Simulation summary

Calculations on the (105) surface of Ca3Cu2Al2O5S2 [I4/mmm] with DFT-r2SCAN yield an IP of 2.90 eV. With DFT-r2SCAN, we obtain for triclinic mercury gallium oxide HgGaO2 [P-1] an atomic volume of 13.3 Å3/atom. Calculations on the (211) surface of Pt3Sn [I4/mmm] with DFT-r2SCAN yield a γ_surf of 1.29 J/m². With DFT-r2SCAN, we obtain for A15 AuZr3 a shear modulus of 56 GPa and a modulus of elasticity of 146 GPa. Calculations on the (0001) surface of ThRuInH2 [P63/mmc] with DFT-PBEsol yield a γ_surf of 1.23 J/m². With r²SCAN+D4, we obtain for triclinic As2OS3Sb2Se2 [P-1] a magnetization M of 0.00 Bohr magnetons per atom. With DFT-r2SCAN, we obtain for W3IrC2 [P-6m2] an atomic volume of 12.0 Å3/atom. With DFT-r2SCAN, we obtain for orthorhombic NbO6TeTl [Ima2] an enthalpy of formation of -1.80 eV per atom.